Simulation summary

r²SCAN+rVV10 gives LaGaSe2 [Pm] a ρ_calc of 6.19 g/cm3, an E_hull (compound itself excluded from the hull) of 28 meV atom⁻¹ and an energy of cohesion of 4.78 eV per atom.